Computed values

Calculations on ZrNF (zirconium nitride fluoride) (R-3m) with DFT (r2SCAN) yield an orientation-averaged dn/dp of 2.20 10⁻³ per GPa, a largest stress-optical coefficient of 7.7 per TPa, a maximum acousto-optic figure of merit M2 for longitudinal waves of 2.10 10⁻¹⁵ s³/kg and a maximum n⁷p²/(ρv) for Brillouin scattering of 181.8 10⁻⁹ m² s/kg.
With r2SCAN+rVV10, we obtain for FrCl3 (R-3m) an orientation-averaged dn/dp of 56.46 10⁻³ per GPa, a maximum acousto-optic figure of merit M2 for longitudinal waves of 232.84 10⁻¹⁵ s³/kg and a maximum n⁷p²/(ρv) for Brillouin scattering of 1564.4 10⁻⁹ m² s/kg.
Calculations on Ca3As2 (Pbcn) with DFT (r2SCAN) yield an orientation-averaged dn/dp of 3.44 10⁻³ per GPa, a largest stress-optical coefficient of 12.19 per TPa, a maximum acousto-optic figure of merit M2 for longitudinal waves of 3.69 10⁻¹⁵ s³/kg and a maximum n⁷p²/(ρv) for Brillouin scattering of 83.3 10⁻⁹ m² s/kg.
With DFT (r2SCAN), we obtain for CsBeBr3 (R3m) an orientation-averaged dn/dp of 95.77 10⁻³ per GPa, a largest stress-optical coefficient of 36.9 per TPa and a maximum acousto-optic figure of merit M2 for longitudinal waves of 219.59 10⁻¹⁵ s³/kg.
With r2SCAN+rVV10, we obtain for RbCl3 (R-3m) an orientation-averaged dn/dp of 40.66 10⁻³ per GPa, a largest stress-optical coefficient of 47.1 per TPa, a maximum acousto-optic figure of merit M2 for longitudinal waves of 66.86 10⁻¹⁵ s³/kg and a maximum n⁷p²/(ρv) for Brillouin scattering of 1067.2 10⁻⁹ m² s/kg.
Calculations on Rb3Mg2Cl7 (I4/mmm) with r2SCAN+rVV10 yield an orientation-averaged dn/dp of 12.70 10⁻³ per GPa, a largest stress-optical coefficient of 4.13 per TPa, a maximum acousto-optic figure of merit M2 for longitudinal waves of 4.19 10⁻¹⁵ s³/kg and a maximum n⁷p²/(ρv) for Brillouin scattering of 118 10⁻⁹ m² s/kg.
Calculations on RbAu3S2 (P-3m1) with r2SCAN+rVV10 yield an orientation-averaged dn/dp of 99.51 10⁻³ per GPa, a largest stress-optical coefficient of 125.2 per TPa, a maximum acousto-optic figure of merit M2 for longitudinal waves of 658.11 10⁻¹⁵ s³/kg and a maximum n⁷p²/(ρv) for Brillouin scattering of 3106 10⁻⁹ m² s/kg.
Calculations on CsRbCl2F2 (I4mm) with DFT (r2SCAN) yield an orientation-averaged dn/dp of 23.14 10⁻³ per GPa, a largest stress-optical coefficient of 41.77 per TPa and a maximum acousto-optic figure of merit M2 for longitudinal waves of 39.19 10⁻¹⁵ s³/kg.
With r2SCAN+rVV10, we obtain for MoO3 (molybdenum trioxide) (R3c) an orientation-averaged dn/dp of 26.70 10⁻³ per GPa, a largest stress-optical coefficient of 172.86 per TPa, a maximum acousto-optic figure of merit M2 for longitudinal waves of 128.3 10⁻¹⁵ s³/kg and a maximum n⁷p²/(ρv) for Brillouin scattering of 2660 10⁻⁹ m² s/kg.
Calculations on PbSb2O6 (P-31m) with r2SCAN+rVV10 yield an orientation-averaged dn/dp of 3.34 10⁻³ per GPa, a largest stress-optical coefficient of 10.53 per TPa, a maximum acousto-optic figure of merit M2 for longitudinal waves of 4.63 10⁻¹⁵ s³/kg and a maximum n⁷p²/(ρv) for Brillouin scattering of 149 10⁻⁹ m² s/kg.
With r2SCAN+rVV10, we obtain for CsNaSb2S4 (P2/c) an orientation-averaged dn/dp of 63.47 10⁻³ per GPa, a maximum acousto-optic figure of merit M2 for longitudinal waves of 176.59 10⁻¹⁵ s³/kg and a maximum n⁷p²/(ρv) for Brillouin scattering of 3161.5 10⁻⁹ m² s/kg.
With r2SCAN+rVV10, we obtain for Ag4CuI4Br (I-4) an orientation-averaged dn/dp of 18.97 10⁻³ per GPa, a largest stress-optical coefficient of 166.1 per TPa, a maximum acousto-optic figure of merit M2 for longitudinal waves of 49.33 10⁻¹⁵ s³/kg and a maximum n⁷p²/(ρv) for Brillouin scattering of 849.5 10⁻⁹ m² s/kg.